Q: What does r²SCAN+D4 give for a (1 0 0)-oriented perovskite GaLuO3 surface (Pnma, orthorhombic) (5.5 Å thick film)?
A: The specific surface energy is 1.68 J/m2.